Calculated properties

When BaPt2Zn2 in I4/mmm is calculated with vdW-DF3-opt2, the density of states N(E) averaged over approximately EF ± 0.2 eV is 0.366 states/eV per atom. We ran PET-OMat-S (machine-learned potential) on FePtPdCu in F222 and found that its cell volume per atom is 14 Å3/atom.